{"compound": "GaAl₁₅Co₄Rh₄Ir₈", "space_group": "R3m, #160", "method": "r2SCAN+SOC", "density of states within about 0.4 eV of the Fermi level [states/eV per atom]": 0.366}
{"compound": "CaPtPdIn", "space_group": "F-43m", "system": "Cd substituting for Ca, 1 in 8", "method": "r2SCAN+SOC", "density of states within about 0.4 eV of the Fermi level [states/eV per atom]": 0.423}
{"compound": "Ti5Te4", "space_group": "I4/m", "system": "Pt substituting for Ti (12-fold site), 1 in 15", "method": "r2SCAN+rVV10", "density of states within about 0.4 eV of the Fermi level [states/eV per atom]": 0.802}
{"compound": "Sn₂W₂S₇Se", "space_group": "Cm, #8", "method": "HSE03", "density of states within about 0.4 eV of the Fermi level [states/eV per atom]": 0.242}
{"compound": "AlAg₃Au₄", "space_group": "P4/mmm, #123", "method": "r2SCAN meta-GGA", "density of states within about 0.4 eV of the Fermi level [states/eV per atom]": 0.262}
{"compound": "Ir₂WV", "space_group": "P4/mmm, #123", "system": "neutral Ir-site vacancy (v_Ir), simulation box of 32 atoms", "method": "DFT (PBEsol)", "density of states within about 0.4 eV of the Fermi level [states/eV per atom]": 0.809}
{"compound": "Pd₃C", "space_group": "R3̄c, #167", "method": "HSE06 hybrid DFT", "density of states within about 0.4 eV of the Fermi level [states/eV per atom]": 0.294}
{"compound": "ZnTi₂N MAX phase", "system": "Al dopant on a Zn site (Al_Zn), 1/8 substitution", "method": "HSE06 hybrid DFT", "density of states within about 0.4 eV of the Fermi level [states/eV per atom]": 0.329}
{"compound": "CaNb6Sn6", "space_group": "P6/mmm", "system": "Al substituting for Sn (site 2 of 3), 1 in 18", "method": "HSE06 hybrid DFT", "density of states within about 0.4 eV of the Fermi level [states/eV per atom]": 0.395}
{"compound": "GaMg₂", "space_group": "P31c, #159", "system": "Ge dopant on a Ga site (Ge_Ga) (9-fold site), 1/18 substitution", "method": "vdW-DF-cx", "remark": "doubtful: the cells may differ in a second way, such as a distortion that only some of them made, so their differences needn't come from the stated change", "density of states within about 0.4 eV of the Fermi level [states/eV per atom]": 0.318}
{"compound": "TaHf₂S₄Te₂", "space_group": "P3m1, #156", "system": "Nb dopant on a Ta site (Nb_Ta), 1/4 substitution", "method": "rVV10", "density of states within about 0.4 eV of the Fermi level [states/eV per atom]": 0.391}
{"compound": "hexagonal Ni₃N", "system": "Sn dopant on a Ni site (Sn_Ni), 1/18 substitution", "method": "DFT-LDA", "density of states within about 0.4 eV of the Fermi level [states/eV per atom]": 0.602}
{"compound": "Cu₄Ni₃Co", "space_group": "P4mm, #99", "method": "vdW-DF-cx", "density of states within about 0.4 eV of the Fermi level [states/eV per atom]": 0.900, "spin polarisation near the Fermi level [%]": -54.90, "largest spin moment on one atom [μB]": 1.580}
{"compound": "Sn₃GaCu₄Sr₂", "space_group": "P4̄m2, #115", "system": "neutral Cu-site vacancy (V_Cu) (site 1 of 3), simulation box of 30 atoms", "method": "HISS", "density of states within about 0.4 eV of the Fermi level [states/eV per atom]": 0.370}
{"compound": "Co₅Zr", "space_group": "F4̄3m, #216", "method": "GAM", "density of states within about 0.4 eV of the Fermi level [states/eV per atom]": 1.429, "spin polarisation near the Fermi level [%]": -70.43, "largest spin moment on one atom [μB]": 1.868}
{"compound": "Hf2Ti6C5", "space_group": "Cm", "method": "SG4", "density of states within about 0.4 eV of the Fermi level [states/eV per atom]": 0.496}